First-principles data

La12Cu5AlSi3Se9S19 (#1) by rev-vdW-DF2 => energy relative to competing phases 21 meV/atom
HfNb2O7 (P21/c) by r²SCAN+rVV10 => mean atomic volume 12 Å³ per atom
Sr2Cu2O5 (#55), double counting: following, bands: pbesol, kelvin: 600 by PBEsol+DMFT at 600 K, paramagnetic => charge gap of the paramagnetic DMFT solution 0.0 eV, ratio of the DMFT effective mass to the band mass 1.12, electronic specific heat coefficient γ per formula unit from dynamical mean-field theory 3.2 mJ/(mol K²), maximum persistent local moment μ_loc (one Cartesian component, paramagnetic DMFT) 0.04 μ_B, largest equal-time local moment ⟨m_z²⟩^(1/2) from dynamical mean-field theory (DMFT) 0.85 μ_B
AgGeSb2 (#9) by r²SCAN+rVV10 => mean atomic volume 26 Å³ per atom
CdF2 (#136) by the relaxation of a second structure type (r²SCAN) => DFT bandgap difference ΔEg (fluorite minus original phase) 0.22 eV, ΔV/V₀ (original structure → fluorite) -14.5 %
LiPb5MnTa6S13 (#160) by r²SCAN (remark: the magnetic order is undecided) => net magnetic moment μ 0.0 μB per atom
MgAlBO4 (#62) by r²SCAN+rVV10 => mass density 3.48 g/cm^3, energy relative to competing phases -16 meV/atom, cohesive energy (E_coh) 6.40 eV per atom; vs measured: density = 3.48 g/cm³ (sinhalite, specific gravity)
Sr3Ge10 (R-3m) by r²SCAN+rVV10 => bulk modulus B0 58 GPa
Mn2NbSi (#225) by r²SCAN => mean atomic volume 14 Å³ per atom
TiMoF8 (P-3) by r²SCAN+U+rVV10 => mean atomic volume 15 Å³ per atom
V2OCl4 (#3) by r²SCAN+U+rVV10 => E_f -1.7 eV per atom
Re3OsN (#51) by r²SCAN => E_f -0.1 eV per atom
YZrAsS5 (P21) by r²SCAN+rVV10 => E_f -1.4 eV per atom
CuSbAs2 (#122) by r²SCAN+rVV10 => mass density 5.83 g/cm^3, cohesive energy (E_coh) 3.20 eV per atom, electronic density of states at the Fermi level N(EF) 0.089 per eV per atom
CuRu3O8 (#65) by r²SCAN+U => mass density 6.58 g/cm^3, energy relative to competing phases -6 meV/atom, electronic density of states at the Fermi level N(EF) 0.43 per eV per atom
B2O2S (#1) by r²SCAN+rVV10 => E_f -1.8 eV per atom